[RPBE] diffusion of the pair of substitutional S and a vacancy on Ni sites along the (111) twin boundary in MnP-type NiSi (remark: not checked against measurements): point-defect segregation energy from bulk NiSi (negative if exothermic) = -1.09 eV
[DFT (PBEsol)] diffusion of the Ni self-interstitial along the coincidence interface of Pnma NiSi(010) with Ta-terminated WC-type TaN(0001), near-coincidence 5:19 cell, rotated through 7.4°, TaN layer under 3.5% and -3% in-plane strain (remark: the same calculation in r2SCAN missed its lab check; an idealized interface; the defect's lowest form includes an antisite, and might come apart): point-defect segregation energy from bulk NiSi (negative if exothermic) = -1.15 eV